Simulation summary

Task: estimate the rev-vdW-DF2 result for the reaction RuCp2* → Ru(cyclo[CCHCHCHCH])(Cp)* + H* on Ru(0001) precovered with 7.5 NH per nm² (1.59 nm² cell) (remark: this method missed its lab check on clean surfaces' barriers; any barrier to entering the layer is left out).
Answer: apparent activation barrier, referenced to the gas-phase reactant -0.26 eV

Q: What does r2SCAN+rVV10//rev-vdW-DF2 give for HCOOH(a) → CHOH(a) + O(a) on the Mo(110) surface with a preadsorbed chlorine density of 5.3 atoms/nm² (slab area 1.12 × 10⁻¹⁴ cm² per cell) (remark: the same calculation in rev-vdW-DF2 missed its lab check on clean surfaces' barriers; the barrier may be too high, as the path starts above the reactants' lowest state; the layer rearranges into a higher form than its reference, and a lower one may exist; any barrier to entering the layer is left out)?
A: The apparent activation barrier, referenced to the gas-phase reactant is -0.82 eV.

Task: estimate the RPBE//rev-vdW-DF2 result for the reaction Rh(C2H4)2(Cp)* → Rh(cyclo[CCHCHCHCH])(C2H4)2* + H* on Rh(111).
Answer: apparent activation barrier, referenced to the gas-phase reactant 0.84 eV